Calculated properties

formula, symmetry, functional, band gap increase from HSE06 to G0W0 [eV]
ZnAlSbTe, "Pmm2, No. 25", derived from G₀W₀@HSE06, 0.38